Computed values

## wurtzite InSb, (11-20) surface, 4.6 Å film
r2SCAN meta-GGA results
specific surface energy: 0.35 J/m²

## As3 Ga2 In1 (#36), (110) surface, 4.0 Å film
DFT (PBE) results
remark: doubtful: it includes the strain energy of another functional's geometry
specific surface energy: 0.37 J/m²